Calculated properties

crystal  space group  system  functional  length of the most stretched Mn–N bond at 17.5% shear strain [Å]  length of the most stretched Mn–N bond at 21% shear strain [Å]  length of the most stretched Mn–N bond at 21.9% shear strain [Å]  length of the most stretched Mn–N bond at 22.8% shear strain [Å]  length of the most stretched Mn–N bond at 24.5% shear strain [Å]
AlN  P63mc  ordered Mn-for-Al substitution (1 per 8 Al sites), hexagonal wurtzite, P3m1-symmetric Al7MnN8 cell with no net charge, shear deformation in the (10-10)[-12-10] system, otherwise stress-free  r2SCAN  2.073  2.114  2.127  2.151  2.233